Simulation summary

According to r²SCAN, an O atom (bonded to 1 In and 2 Ga; 3.89 Å from the defect) at an O vacancy (charge 0; the missing O was bonded to 1 In, 1 Ga and 1 Zn; nearest metals In at 1.7 Å, Zn at 2.0 Å, Ga at 2.1 Å, Zn at 2.8 Å and Ga at 3.1 Å) in amorphous InGaZnO4 (cooled at 3 K/ps) (remark: such values missed their lab check; a learned potential made the glass; it may ionize in a larger cell) has a ¹⁷O quadrupole coupling C_Q (eQV_zz/h) of 3.69 MHz and a quadrupole asymmetry parameter η of 0.36.